DFT results

Co₄GeNb₄Si₃ (P4̄3m); DFT-PBEsol; mean atomic volume: 14.5 A^3/atom
TiTaAl4 (I-4m2), Ga substituting for Al (next to 8 Al and 4 Ti), 1 in 16; HSE12s; density of electronic states g(E) within roughly 0.4 eV on either side of the Fermi level: 0.390 states/eV per atom
Sc₂Se (P6₃/mmc); DFT-PBEsol; mean atomic volume: 21.9 A^3/atom
BaS₄Ti (C2/c); DFT-HSE06 (remark: doubtful); electron effective mass: 2.15 m0
K2TiF5 (Immm), (100) surface, 9.9 Å film; DFT-PBEsol; EA: 1.67 eV
CoRhV₆ (Pm3̄), Ir dopant on a Co site (Ir_Co), site fraction 1/4; AM05; density of electronic states g(E) within roughly 0.4 eV on either side of the Fermi level: 1.014 states/eV per atom
Fe₄HfMo (F4̄3m), neutral Mo-site vacancy (V_Mo), 24 atoms per supercell; DFT-PBEsol; mean outward displacement of first-shell atoms from the defect site: -0.011 Å; largest displacement of a host atom: 0.195 Å
RhPt2Zn (Cmmm); DFT-r2SCAN; lattice parameter a: 5.508 Å; unit cell dimension b: 7.586 Å; unit-cell parameter c: 2.748 Å